Task: estimate the r2SCAN's bands fitted to HSE06's (with spin-orbit coupling) result for Hf<sub>2</sub>IrCuSn<sub>2</sub> [I-42d] (temperature: 600, bands: hse06, carriers: electrons, doping: 19).
Answer: E<sub>CBM</sub> − E<sub>VBM</sub> of the bands used (HSE06+SOC) 0.27 eV

Task: estimate the r2SCAN's bands fitted to HSE06's (with spin-orbit coupling) result for BaThTe<sub>3</sub> [Pnma] (temperature: 900, bands: hse06, carriers: holes, doping: 19).
Answer: E<sub>CBM</sub> − E<sub>VBM</sub> of the bands used (HSE06+SOC) 1.10 eV

Task: estimate the r2SCAN's bands fitted to HSE06's (with spin-orbit coupling) result for ordered PbSb<sub>0.25</sub>P<sub>0.75</sub> [P-3] (temperature: 600, bands: hse06, carriers: holes, doping: 19).
Answer: E<sub>CBM</sub> − E<sub>VBM</sub> of the bands used (HSE06+SOC) 0.72 eV

Q: What does r2SCAN's bands fitted to HSE06's (with spin-orbit coupling) give for BiSbTe<sub>4</sub> [Cm] (temperature: 600, bands: hse06, carriers: electrons, doping: 19)?
A: The E<sub>CBM</sub> − E<sub>VBM</sub> of the bands used (HSE06+SOC) is 0.26 eV.